DFT results

[r2SCAN meta-GGA] Sr2LaSbO6 in R-3: electron band mass = 0.47 m0
[r2SCAN+rVV10] PbHgPaBr6 in P-31c: ⟨q_Bader⟩(Pb) = 1.22 e, ⟨q_Bader⟩(Hg) = 0.02 e, ⟨q_Bader⟩(Pa) = 2.31 e, ⟨q_Bader⟩(Br) = -0.59 e
[r2SCAN+rVV10] C8H12Li2N2O13 in P2_1/m, #11: nearest-neighbour O–H distance = 0.97 angstrom, nearest-neighbour C–O distance = 1.23 angstrom, nearest-neighbour C–N distance = 1.32 angstrom, nearest-neighbour Li–O distance = 1.95 angstrom
[r2SCAN+rVV10 shifted to the HSE06 gap] CaGa2Te4 in I422: ordinary index no at 589 nm (E ⊥ c) = 3.51, nc(589 nm) = 3.94